Computed values

Sn₂O₃ [R-3], temperature: 300, carriers: holes, doping: 19 by strained cells' stresses (r2SCAN+rVV10) => longitudinal modulus used as AMSET input 71 GPa
Sc₂BiSe [P6₃/mmc] by vdW-DF-cx => heat of formation -1.23 eV/atom
Sc₂Co₃Si₅ (010) [C2/c] by r2SCAN => surface formation energy 1.67 J m-2
InCr(BO₃)₂ [R-3] by r2SCAN+U+rVV10 => B0 198 GPa